compound  space group  case  method  computed Eg^dir [eV]
InGa3Al2Sb6  Cm  -  HSE06 hybrid DFT  0.815
InGaAs₂O₈  No. 2  at the lattice parameters of InGaSb₂O₈  HSE06 hybrid DFT  1.448